Calculated properties

orthorhombic Al4 Ca1 Ni2 Sc1(010) surface (space group Amm2), slab thickness = 6.0 Å
functional: HSE06 hybrid DFT
E_vac − E_F: 3.78 eV

hexagonal Ca1 Pt2(10-10) surface (space group P6₃/mmc), slab thickness = 4.6 Å
functional: r2SCAN meta-GGA
E_vac − E_F: 3.29 eV

cubic In1 Sn1 Zn1(110) surface (space group F-43m), slab thickness = 18.6 Å
functional: r2SCAN+rVV10
E_vac − E_F: 4.23 eV

monoclinic Ag5 Se1 Te2(110) surface (space group C2/c), slab thickness = 8.7 Å
functional: GGA-PBEsol
E_vac − E_F: 5.14 eV

tetragonal Fe2 O3 Se2 Sm2(100) surface (space group I4/mmm), slab thickness = 3.9 Å
functional: r2SCAN meta-GGA
E_vac − E_F: 4.74 eV

tetragonal Ba1 In6 Pt4(001) surface (space group I-42m), slab thickness = 14.9 Å
functional: GGA-PBEsol
E_vac − E_F: 4.04 eV

Al1 Ni1 Sc2, (110) slab, thickness ~9 Å, Ga replacing the outermost Al atoms
functional: r2SCAN meta-GGA
E_vac − E_F: 3.64 eV

LiSnAs (space group R-3m), (10-11) surface, 3.6 Å film
functional: r2SCAN meta-GGA
E_vac − E_F: 3.86 eV

cubic Cu2 Ga1 Ti1(110) surface (space group Fm-3m), slab thickness = 8.4 Å
functional: r2SCAN meta-GGA
E_vac − E_F: 4.70 eV

rhombohedral C2 Mn3(0001) surface (space group R-3c), slab thickness = 8.8 Å
functional: GGA-PBEsol
E_vac − E_F: 5.34 eV

Ga2 Pt1 Y2, (010) slab, thickness ≈ 8 Å, indices referred to the ordered cell
functional: r2SCAN meta-GGA
E_vac − E_F: 3.82 eV

PdNi2 (space group Immm), (100) surface, 6.5 Å film
functional: DFT-LDA
E_vac − E_F: 4.95 eV

tetragonal Al1 Ba1 Sn1 Zn2(100) surface (space group I4mm), slab thickness = 11.5 Å
functional: HSE12+SOC
E_vac − E_F: 3.52 eV

monoclinic Al1 Cu3 Pt4(100) surface (space group C2/m), slab thickness = 9.9 Å
functional: r2SCAN+SOC
E_vac − E_F: 5.03 eV

Sc6In2N (space group Fm-3m), (111) surface, 15.4 Å film
functional: r2SCAN meta-GGA
E_vac − E_F: 3.91 eV

MoRh2 (space group Pnma), (001) surface, 4.1 Å film
functional: r2SCAN meta-GGA
E_vac − E_F: 4.18 eV

tetragonal Ni5 Pt1(110) surface (space group P4/mmm), slab thickness = 5.5 Å
functional: r2SCAN+rVV10
E_vac − E_F: 5.19 eV

orthorhombic Ge1 Zr1(010) surface (space group Cmcm), slab thickness = 20.1 Å
functional: r2SCAN+SOC
E_vac − E_F: 3.39 eV

cubic Ir1 Mg1 Ru1 Ta1(110) surface (space group F-43m), slab thickness = 15.4 Å
functional: HLE16
E_vac − E_F: 4.69 eV

cubic Al1 Mg1 Nb1 Ru1(110) surface (space group F-43m), slab thickness = 13.3 Å
functional: r2SCAN meta-GGA
E_vac − E_F: 4.19 eV

Ti2V3Si4 (space group P21/c), (010) surface, 6.4 Å film
functional: HSE06 hybrid DFT
E_vac − E_F: 3.84 eV

Ba2Sr8Mg (space group C2/m), (100) surface, 8.3 Å film
functional: GGA-PBEsol
E_vac − E_F: 2.48 eV

In1 Pd2 Ti2, (100) slab, ~11 Å thick, indexed on the ordered crystal's axes, outermost Pd replaced by Pt
functional: HSE06 hybrid DFT
remark: doubtful: the cells may be in different spin or electronic states, so their differences needn't come from the stated change
E_vac − E_F: 4.00 eV

tetragonal Mg5 Sc3(100) surface (space group I4/mmm), slab thickness = 7.5 Å
functional: r2SCAN meta-GGA
E_vac − E_F: 3.85 eV